Calculated properties

| Compound | Symmetry | System | Theory | Calculated minimum direct energy gap [eV] |
|---|---|---|---|---|
| KAgCl2 | P-3m1 | same cell size and shape as RbAgCl2 | HSE06@PBE | 4.112 |